According to MS-PBEl, SnPt3Se8 in P-3m1 has an average DOS within approximately ±0.4 eV of the Fermi level of 0.138 states/eV per atom.
At the TM level, a substitutional Hf impurity at the La site in Al4La in Immm (1 in every 5 substituted) shows an average DOS within approximately ±0.4 eV of the Fermi level of 0.504 states/eV per atom.
According to DFT-r2SCAN, CuMgBaSe3 in Cmcm has an average DOS within approximately ±0.4 eV of the Fermi level of 0.641 states/eV per atom.
According to MS2, a substitutional Sn impurity at the Te site in 1T-NbTe2 (12.5% Sn doping) has an average DOS within approximately ±0.4 eV of the Fermi level of 0.639 states/eV per atom.
According to r2SCAN+D3(BJ), NbCu6O8 in Fm-3m has an average DOS within approximately ±0.4 eV of the Fermi level of 0.474 states/eV per atom.
According to DFT-HSE06, a substitutional Na impurity at the Sr site in ZnSrF5 in C2/c (1 in every 4 substituted) (remark: doubtful: the average over energy may be far from the value at the Fermi level itself, and can even change the other way) has an average DOS within approximately ±0.4 eV of the Fermi level of 0.387 states/eV per atom.
According to BEEF-vdW, a neutral Zr-site vacancy (11-fold site) in SnZn2Zr5 in Fmmm (simulation box of 32 atoms) has an average DOS within approximately ±0.4 eV of the Fermi level of 1.258 states/eV per atom.
At the LDA (VWN) level, a substitutional Cd impurity at the Ga site (5-fold site) in Ga6NiCa in P4/mmm (1 in every 24 substituted) (remark: doubtful: the average over energy may be far from the value at the Fermi level itself, and can even change the other way) shows an average DOS within approximately ±0.4 eV of the Fermi level of 0.290 states/eV per atom.